Simulation summary

With r2SCAN+rVV10, we obtain for the band of the bend of OH bonded to Si (mixed with the Si-O stretch of OH bonded to Si; the lower in wavenumber of 2 such; one mode per cell) at the reacting site after the step O-H* + SiMe3(OEt) → O-SiMe2(OEt)* + CH4 on OH-terminated α-cristobalite SiO2(101) with 4.9 single Si-OH groups per nm² (cell area 1.6 nm²) (remark: such values missed their lab check in r2SCAN+rVV10; the product may have lower forms) an ω_harm of 887 cm^-1.
With rev-vdW-DF2, we obtain for the band of the N-H stretch of weakly hydrogen-bonded NH bonded to Hf and Si (one mode per cell) at the reacting site before the step N-Hf(NH2)(NMe2)2* + NH3 → N-Hf(NH2)2(NMe2)* + HNMe2 (earlier: Hf(NMe2)4 binds at N-H and loses NMe2 as HNMe2, then NH3 replaces the grafted group's NMe2 with NH2, releasing HNMe2) on β-Si3N4(0001) covered with NH2 (6.0 nm⁻²) and NH (6.0 nm⁻²) (cell area 1.5 nm²) (remark: such values missed their lab check in r2SCAN+rVV10) an ω_harm of 3417 cm^-1.
Calculations on interstitial hydrogen (H(i)) in cuprite cuprous oxide (charge 0, D2d symmetry, local vibrational mode: the highest of 2 found about its light atoms) with r2SCAN yield a harmonic vibrational wavenumber of 1120 cm^-1 and an ω_harm (defect H → D) of 812 cm^-1.
Calculations on the band of the symmetric N-C stretch of CH3 bonded to N (4 modes per cell) at the reacting site after the step Hf(NMe2)4 → Hf(NMe2)3* + NMe2* on GaN(10-10), clean surface (cell area 1.0 nm²) with rev-vdW-DF2 (remark: the product may have lower forms) yield an intensity-weighted centroid of the harmonic frequencies of 906 cm^-1.
With PBEsol at r2SCAN's lattice, we obtain for N on O's site next to N on O's site in alpha-quartz GeO2 (space group P3121) (charge +1, C1 symmetry, local vibrational mode: the 3rd highest of 5, in a phonon gap) (remark: its lab check passed, but had no case like this) a harmonic vibrational wavenumber of 757 cm^-1.
Calculations on a gain peak (mostly the O-H stretch of hydrogen-bonded OH bonded to Ga and In) in the infrared difference spectrum (after less before, reacting groups only, field normal to the surface, 20 cm-1 line width) of the step O-ZrCl3* + H2O → O-ZrCl2(OH)* + HCl (earlier: ZrCl4 binds at O-H and loses Cl as HCl) on a-InGaZnO4 terminated by OH at an areal density of 6.9 nm⁻² (cell area 1.2 nm²) with r2SCAN+rVV10 (remark: such values missed their lab check in r2SCAN+rVV10; one small patch, and a learned potential made the glass; other bonds also changed, which the equation doesn't show; the product may have lower forms) yield an ω_harm of 3302 cm^-1.
With PBEsol, we obtain for the band of the symmetric Ru-N stretch of N bonded to two C and two Ru (mixed with the motion of the slab's own bonds; skeletal bend at N bonded to two C and two Ru; one mode per cell) at the reacting site after the step Ti(NMe2)4 → Ti(NMe2)3* + NMe2* on Ru(0001) covered by a quarter monolayer of hcp-hollow O in a (2×2) structure (cell area 1.0 nm²) (remark: such values missed their lab check in r2SCAN+rVV10; the product may have lower forms) an ω_harm of 324 cm^-1.
Calculations on a gain peak (mostly the O-H stretch of OH bonded to two Al) in the infrared difference spectrum (after less before, reacting groups only, field normal to the surface, 20 cm-1 line width) of the step O-H* + O-SiMe2(NMe2)* → (O)2SiMe2* + HNMe2 (earlier: SiMe2(NMe2)2 binds at O-H and loses NMe2 as HNMe2) on hydroxylated α-Al2O3(0001), with 15.3 bridging OH per nm² (1.4 nm² cell) with r2SCAN+rVV10 (remark: such values missed their lab check in r2SCAN+rVV10; the product may have lower forms) yield an ω_harm of 3872 cm^-1.
Calculations on the boron–titanium complex (BMg–TiMg) in magnesium oxide (charge -1, Cs symmetry, local vibrational mode: the only one, mainly a stretch of O-B) with PBEsol at r2SCAN's lattice (remark: its lab check passed, but had no case like this) yield a harmonic vibrational wavenumber of 1014 cm^-1.
Calculations on the band of the Si-H stretch of SiH bonded to three Si (one mode per cell) beside the reacting site before the step SiH3CH3(g) → SiH2CH3* + H* (at two bonded surface atoms (bare Si and bare Si)) on (110)-oriented silicon with hydrogen surface termination outside the reaction site (cell area 1.3 nm²) with r2SCAN+rVV10 yield an ω_harm of 2158 cm^-1, an anharmonic wavenumber ν̃_anh (Morse approximation) of 2078 cm^-1 and a vibrational wavenumber in the harmonic approximation with hydrogen exchanged for deuterium of 1552 cm^-1.